DFT results

| Formula | System | Theory | Remark | log₁₀ of the net reaction rate per surface site (s⁻¹) at 150 °C, side reactions ignored | log₁₀ of the net reaction rate per surface site (s⁻¹) at 250 °C, side reactions ignored | log₁₀ of the net reaction rate per surface site (s⁻¹) at 350 °C, side reactions ignored |
|---|---|---|---|---|---|---|
| clean W(110) | reaction Hf(NMe2)4 → Hf(NMe2)3* + NMe2* (Hf(NMe2)4 = tetrakis(dimethylamido)hafnium) at a full inhibitor layer of chlorotrimethylsilane (bound by SiMe3Cl → SiC3H9* + Cl*; 2.0 per nm²), surface cell area 1.48 nm², p = 10 Pa | transition-state theory on rev-vdW-DF2//r2SCAN+rVV10 | not checked against measurements; a product has no bond to the surface, and might desorb; from a constrained structure, not a true saddle; the inhibitors move aside, over an unknown barrier; the product can fall back, so it assumes a further step that takes 1 s; with estimated vibrations | -8.6 | -9.9 | -11.4 |